CoGaAl2 (Cmcm), (010) surface, ending in Ga over 2 Al by r2SCAN meta-GGA → work function Φ 4.5 eV
(001)-oriented Y6Si2TeSe3 surface (C2/m, No. 12), outermost layer a half layer of Te, subsurface Y by r2SCAN+rVV10 → work function Φ 3.4 eV
(110)-oriented Sn2Cd2Sb3As surface (C2, No. 5), outermost layer Sb, subsurface Sn and Sb by r2SCAN+rVV10 → work function Φ 4.9 eV
(10-10)-oriented Pb3Zr5Se surface (P63/mcm, No. 193), outermost layer Zr, subsurface Zr and Pb by r2SCAN meta-GGA → work function Φ 3.7 eV